[SevenNet-0 (machine-learned potential)] Ca2TiZrO6 in P4/mmm: bulk modulus = 168 GPa
[vdW-DF-cx] Na5CoSO2 in P4/mmm, -0.5% biaxial strain in the (001) plane: max. atomic spin moment m_s = 1.700 μB
[DFT-PBEsol] Cu2 Ge1 Pb1 S4 in I-4, No. 82, +2.4% biaxial strain parallel to (001), zero out-of-plane strain: minimum optical phonon frequency ω_min at the Γ point (imaginary modes negative) = 45.03 cm⁻¹
[DFT-PBEsol] δ-Ni2Al3 in P-3m1: cell volume per atom = 13.5 Å³/atom